Calculated properties

compound  space group  functional  density of states within about 0.2 eV of the Fermi level [states/eV per atom]  mean Fermi velocity [10⁵ m/s]
β′-AgZn  Pm-3m  LDA  0.236  14.26